## TlGeI₃ (R3̄, rhombohedral)
HISS results
lowest optical phonon at the zone centre (negative if imaginary): 14.46 cm⁻¹

## AlIrOsHf (F4̄3m, cubic)
DFT-PBEsol results
remark: doubtful: the gap is so narrow that the bands may be inverted
hole mass (harmonic mean over directions): 0.101 m_e

## NbFr₂SeCl₅ (I4mm, tetragonal)
DFT-r2SCAN results
static dielectric constant: 6.3

## NiTe₂ (nickel ditelluride) (Pnnm, orthorhombic)
PET-OMat-S (machine-learned potential) results
remark: without LO-TO splitting
highest zone-center phonon frequency: 192 cm⁻¹